DFT results

compound; space group; system; method; distance between the Si-Si neighbours that the load stretches most (at 12.5% tensile strain) [Å]; distance between the Si-Si neighbours that the load stretches most (at 15% tensile strain) [Å]; distance between the Si-Si neighbours that the load stretches most (at 17.5% tensile strain) [Å]; distance between the Si-Si neighbours that the load stretches most (at 18.8% tensile strain) [Å]; distance between the Si-Si neighbours that the load stretches most (at 20% tensile strain) [Å]
Si; Fd-3m; periodically ordered alloy containing 1 In_Si per 16 Si lattice sites, neutral Si15In cell of symmetry F-43m, in tension along [111], other stresses relaxed; DFT-r2SCAN; 2.670; 2.759; 2.886; 2.937; 3.021